Simulation summary

Q: What does DFT-HSE06 give for the (001) face of Bi2O7Y2 [No. 4] (top layer O, then Bi, from the bulk band edges)?
A: The electron affinity (EA) is 3.97 eV.

Q: What does DFT-r2SCAN give for the (100) face of inverse Heusler Fe2NiSi (top layer half a layer of FeSi, then FeNi)?
A: The outward relaxation of surface Fe atoms relative to the slab center is -0.10 Å and the outward relaxation of surface Si atoms relative to the slab center is -0.18 Å.

Q: What does r2SCAN with HSE06 band edges give for Ta on Si's site in Si2ON2 [Cmc21]?
A: The zero-phonon energy for hole capture at a centre of charge 0 is 3.85 eV, the structural relaxation energy after a defect of charge 0 captures a hole is 1.03 eV, the average phonon energy for hole capture in charge state 0 is 96 meV, the Huang–Rhys factor (lower bound) for hole capture in the 0 charge state is 10.6, the classical energy barrier for hole capture by multiphonon emission at charge 0 is 1.94 eV and the E_em (radiative h⁺ capture, initial charge 0) is 2.82 eV.

Task: estimate the DFT-r2SCAN result for the vacancy–S complex (V_{O}–S_{O}) in quartz (O2Si) [No. 154] (remark: S_O–v_O(+2) has rearranged away from the named sites; S_O–v_O(+2) may not be converged).
Answer: metastable ε(+2/+1) − E_v 2.62 eV

Task: estimate the r2SCAN with HSE06 band edges result for Cl on the O site (Cl_{O}) in Al4O8Ti [No. 12] (site 4i at 0.44 0 0.08) (remark: further charges may be stable).
Answer: ε(+1/0) − E_v 3.01 eV and E_c − ε(+1/0) 1.17 eV

Task: estimate the DFT-r2SCAN result for a randomly mixed alloy of Ru0.75Fe0.25Al6 [No. 63].
Answer: cell volume per atom 15.3 Å³ per atom

Q: What does r2SCAN with HSE06 band edges give for a P self-interstitial (P_{i}) in ordered Ga0.875Al0.125P [No. 216]?
A: The zero-phonon energy for hole capture at a centre of charge -1 is 1.29 eV, the structural relaxation energy after a defect of charge -1 captures a hole is 0.23 eV, the average phonon energy for hole capture in charge state -1 is 36 meV, the Huang–Rhys factor (lower bound) for hole capture in the -1 charge state is 6.3, the classical energy barrier for hole capture by multiphonon emission at charge -1 is 1.25 eV and the E_em (radiative h⁺ capture, initial charge -1) is 1.06 eV.

Q: What does DFT-r2SCAN give for the (10-11) face of CGaTa2 MAX phase (top layer C, then Ga)?
A: The work function Φ is 4.49 eV.